compound; symmetry; system; functional; remark; result
In2SSe2; R-3m; -; HSE06+D3; without LO-TO splitting; top optical phonon 239 cm⁻¹
InCoIrSc; I-4m2; -; DFT-PBEsol; -; volume 15 Å³ per atom
Sr2Ir; Fm-3m; -; hybrid DFT (HSE06); -; mean Fermi velocity 4.398 10⁵ m/s
Mn3Al2Nb; P4/mmm; -; hybrid DFT (HSE06); -; lowest optical phonon at the zone centre (negative if imaginary) 121.3 cm⁻¹
SnGeSiO6; P312; -; MACE-MPA-0+D3(BJ) (machine-learned potential); -; volume 10 Å³ per atom
Al3Cu2Ti3; P3m1; -; EAM (force field); without LO-TO splitting; top optical phonon 279 cm⁻¹
PdLaSi; I41md; -; hybrid DFT (HSE06); without LO-TO splitting; top optical phonon 307 cm⁻¹
Sc3Se2P2; C2/m; -; DFT (r2SCAN); -; energy of formation -1.6 eV per atom
Ag2Ba2AsSb; P-6m2; -; DFT-PBEsol; -; energy of formation -0.8 eV per atom
Ca4PbO5; I4/m; -; DFT (r2SCAN); -; volume 15 Å³ per atom
MoTiCN; P4mm; -; revTPSS; -; density of states within about 0.2 eV of the Fermi level 0.539 states/eV per atom
O; P42/mnm; at 4.5 GPa; r2SCAN+D3(BJ); doubtful: two programs disagree under rVV10; volume 13 Å³ per atom
GeSi5C6; P-4m2; -; DFT (r2SCAN); without LO-TO splitting; top optical phonon 944 cm⁻¹
Al2InP2N; Imm2; -; SCAN+rVV10; doubtful; hole mass (harmonic mean over directions) 0.326 m_e
RuLuNaH6; F-43m; -; DFT-PBEsol; -; computed smallest direct gap 2.563 eV
TaGeSi; F222; -; SevenNet-l3i5 (machine-learned potential); -; volume 16 Å³ per atom